DFT results

| formula | functional | remark | static dielectric constant |
|---|---|---|---|
| amorphous In63Sn31Ga6 oxide | r²SCAN | a learned potential made the glass | 15.9 |
| Si<sub>0.538</sub>C<sub>0.253</sub>N<sub>0.209</sub>:H glass (9 at.% H, ρ = 2.643 g/cm³) | r²SCAN | a learned potential made the glass | 11.3 |
| amorphous Si95B5 oxide | r²SCAN | a learned potential made the glass | 3.73 |
| amorphous Si59Al41 oxynitride with 59% N | r²SCAN | a learned potential made the glass | 8.56 |
| Zr<sub>19.7</sub>Al<sub>11.1</sub>Nb<sub>3.8</sub>O<sub>65.5</sub> glass | r²SCAN | a learned potential made the glass | 19.6 |
| ITO glass (Sn:In = 54:46) | r²SCAN | a learned potential made the glass | 16.0 |
| Si<sub>29.6</sub>Al<sub>7.9</sub>O<sub>45.7</sub>N<sub>16.9</sub> glass | r²SCAN | a learned potential made the glass | 5.60 |
| Y<sub>15.5</sub>Al<sub>11.6</sub>La<sub>11.6</sub>Sr<sub>4.3</sub>O<sub>45.5</sub>N<sub>11.4</sub> glass | r²SCAN | a learned potential made the glass | 17.5 |
| Ga<sub>26</sub>Sn<sub>11.7</sub>O<sub>62.3</sub> glass | r²SCAN | a learned potential made the glass | 12.9 |
| Hf<sub>20</sub>Si<sub>13.3</sub>O<sub>66.7</sub> glass | r²SCAN | a learned potential made the glass | 11.9 |
| IZO glass (In:Zn = 55:45) | r²SCAN | a learned potential made the glass | 14.9 |
| Ti<sub>20.1</sub>Al<sub>15.8</sub>O<sub>64</sub> glass | r²SCAN | a learned potential made the glass | 18.8 |
| Hf<sub>28.7</sub>Al<sub>4.4</sub>Zr<sub>3.3</sub>O<sub>50.3</sub>N<sub>13.4</sub> glass | r²SCAN | a learned potential made the glass | 22.4 |
| germanium-selenium-sulfur glass (8 at.% Ge, 71 at.% Se and 21 at.% S) | r²SCAN | a learned potential made the glass | 6.98 |
| Zr<sub>17</sub>Hf<sub>12.9</sub>La<sub>4.1</sub>O<sub>66</sub> glass | r²SCAN | a learned potential made the glass | 20.9 |
| Zr<sub>17.3</sub>Al<sub>9.7</sub>Hf<sub>5.5</sub>Nb<sub>2.1</sub>O<sub>65.4</sub> glass | r²SCAN | a learned potential made the glass | 20.7 |
| Hf<sub>16.7</sub>Si<sub>11.3</sub>Zr<sub>5.3</sub>O<sub>66.7</sub> glass | r²SCAN | a learned potential made the glass | 12.6 |
| amorphous Ge35As16Te49 | r²SCAN | a learned potential made the glass | 25.4 |
| Zr<sub>27.6</sub>La<sub>6.9</sub>O<sub>65.5</sub> glass | r²SCAN | a learned potential made the glass | 23.5 |
| ITZO glass (Sn:In:Zn = 36:32:32) | r²SCAN | a learned potential made the glass | 15.9 |
| Si<sub>32.2</sub>Ca<sub>1.7</sub>O<sub>66.1</sub> glass | r²SCAN | a learned potential made the glass | 4.50 |
| Ti<sub>17.8</sub>Si<sub>12.5</sub>Ta<sub>2.6</sub>O<sub>67.1</sub> glass | r²SCAN | a learned potential made the glass | 12.8 |
| amorphous Hf77Al23 oxynitride with 19% N | r²SCAN | a learned potential made the glass | 18.3 |
| IGZO glass (Zn:In:Ga = 64:30:6) | r²SCAN | a learned potential made the glass | 13.2 |
| germanium-antimony-selenium glass (31 at.% Ge, 24 at.% Sb and 45 at.% Se) | r²SCAN | a learned potential made the glass | 21.9 |
| Hf<sub>16.2</sub>W<sub>8.5</sub>Ge<sub>3.7</sub>Ti<sub>2.1</sub>O<sub>69.5</sub> glass | r²SCAN | a learned potential made the glass | 14.9 |
| amorphous B49Si28La23 oxynitride with 7% N | r²SCAN | a learned potential made the glass | 8.97 |
| amorphous Sn76Ga24 oxide | r²SCAN | a learned potential made the glass | 14.2 |
| amorphous Hf64Sc36 oxide | r²SCAN | a learned potential made the glass | 20.1 |
| amorphous Zr86Ti14 oxide | r²SCAN | a learned potential made the glass | 23.1 |
| arsenic-sulfur glass (36 at.% As and 64 at.% S) | r²SCAN | a learned potential made the glass | 8.73 |
| amorphous Ta50Ti27Hf23 oxide | r²SCAN | a learned potential made the glass | 23.4 |